Calculated properties

formula  symmetry  functional  remark  alloy formation enthalpy from the P4/nmm parent compounds HfTe and SnTe [meV per atom]
tetragonal HfSn3Te4  I4mm  rVV10  doubtful: the cell and its end members may not have kept one structure  216.9